Task: estimate the HSE06 result for ZnSn2O5 (space group Pmn21).
Answer: net magnetization 0.0 μB per atom

Task: estimate the r²SCAN+rVV10 result for CF4 (space group No. 217).
Answer: net magnetization 0.0 μB per atom

Task: estimate the r²SCAN+rVV10 result for KTlSe (space group P21/m).
Answer: net magnetization 0.0 μB per atom

Task: estimate the r2SCAN result for the La-Ni-Al compound La5Ni2Al3 (space group No. 63).
Answer: net magnetization 0.0 μB per atom